Calculated properties

Crystal; System; Theory; Remark; Solute binding energy at the most stable site relative to a substitutional site in bulk TiSi2, negative if bound [eV]
TiSi2 (Strukturbericht C54), (101) twin boundary, Cl on Ti site; 1 solute atom per 0.80 nm², axes chosen with a < b < c; r2SCAN; "not checked against measurements; the solute relaxes over 1 Å off that site"; -0.29